Formula; System; Functional; Remark; Result
amorphous Al2O3 with 7.2 OH/nm²; "WCl5 adsorbed on a full inhibitor layer of acetylacetone (enol) (bound by Hacac + OH* → C5H7O2* + H2O; 3.6 per nm²), less one molecule per cell,, 1.11 nm² cell, gas at 10 Pa"; transition-state theory on r2SCAN+rVV10; "not checked against measurements; one patch of a glass that a learned potential made; the slab has a lower form; with estimated vibrations"; lg θeq for molecular adsorption at 400 °C, with no reactions considered -4.1
bare TiN(100) slab; "MoO2Cl2 adsorbed on a full inhibitor layer of butylsilane (bound by SiH3(nBu) → SiC4H11* + ½ H2; 5.6 per nm²), 1.78 nm² cell, gas at 10 Pa"; transition-state theory on rev-vdW-DF2//r2SCAN+rVV10; "not checked against measurements; it binds more strongly between the inhibitors; with estimated vibrations"; lg θeq for molecular adsorption at 400 °C, with no reactions considered -11.4
amorphous HfO2 with 6.7 OH/nm²; octylphosphonic acid adsorbed, 2.39 nm² cell, gas at 10 Pa; transition-state theory on rev-vdW-DF2//r2SCAN+rVV10; "not checked against measurements; one patch of a glass that a learned potential made"; lg θeq for molecular adsorption at 250 °C, with no reactions considered 0.0
amorphous SiO2 with 4.1 OH per nm²; "bis(ethylcyclopentadienyl)ruthenium adsorbed on a full inhibitor layer of phenol (bound by phenol + OH* → C6H5O* + H2O; 4.1 per nm²), 1.45 nm² cell, gas at 10 Pa"; transition-state theory on ωB97M-V//r2SCAN+rVV10; "not checked against measurements; one patch of a glass that a learned potential made; the slab has a lower form; with estimated vibrations"; lg θeq for molecular adsorption at 250 °C, with no reactions considered -4.8
clean Cu(111); "bis(diethylamino)silane adsorbed on a full inhibitor layer of butanethiol (bound by BuSH → C4H9S* + ½ H2; 6.1 per nm²), 1.48 nm² cell, gas at 10 Pa"; transition-state theory on optB88-vdW//r2SCAN+rVV10; "not checked against measurements; with estimated vibrations"; lg θeq for molecular adsorption at 250 °C, with no reactions considered -9.0
bare Ru(0001); "tetrakis(dimethylamido)hafnium adsorbed on a full inhibitor layer of benzenethiol (bound by PhSH → C6H5S* + ½ H2; 1.9 per nm²), less one molecule per cell,, 1.57 nm² cell, gas at 10 Pa"; transition-state theory on r2SCAN+rVV10; "not checked against measurements; the inhibitors move aside, over an unknown barrier; with estimated vibrations"; lg θeq for molecular adsorption at 250 °C, with no reactions considered 0.0
amorphous MoO3 with 4.1 OH·nm⁻² representing the native oxide on molybdenum, following the surface reaction O-H* + MoO2Br2 → O-MoO2Br* + HBr; H2 adsorbed, 1.46 nm² cell, gas at 10 Pa; transition-state theory on rev-vdW-DF2//r2SCAN+rVV10; "not checked against measurements; one patch of a glass that a learned potential made; the precursor's own reaction is doubtful"; lg θeq for molecular adsorption at 250 °C, with no reactions considered -7.1
hexagonal La2O3(0001) surface with a hydroxyl density of 10.0 OH/nm²; "tetrakis(dimethylamido)hafnium adsorbed on a full inhibitor layer of butanethiol (bound by BuSH + OH* → C4H9S* + H2O; 5.8 per nm²), less one molecule per cell,, 1.20 nm² cell, gas at 10 Pa"; transition-state theory on ωB97M-V//r2SCAN+rVV10; "not checked against measurements; the slab has a lower form; the surface has many forms, and lower ones may exist; with estimated vibrations"; lg θeq for molecular adsorption at 250 °C, with no reactions considered -7.6